Simulation summary

Ca$_{2}$Y$_{3}$S$_{6}$ (space group C2/m), $\mathrm{Xe_{i}}^{0}$, 33-atom supercell, elemental reference states by HSE (remark: doubtful: it includes the strain energy of another functional's geometry) → formation energy E$_{f}$ 3.81 eV
RuIr3O8 (space group Immm), neutral Ru-on-Ir antisite (site 2 of 2), 24-atom cell, from the pure elements by r²SCAN → formation energy E$_{f}$ -0.88 eV
USbTe (space group P4/nmm), neutral Sb-on-Te antisite, 24-atom cell, from the pure elements by optPBE-vdW (remark: doubtful: it includes the strain energy of another functional's geometry) → formation energy E$_{f}$ 0.91 eV
Ti4NbNi3Ge4 (space group Pm), neutral Ni vacancy (3-fold site), 24-atom cell, from the pure elements by r²SCAN → formation energy E$_{f}$ 1.79 eV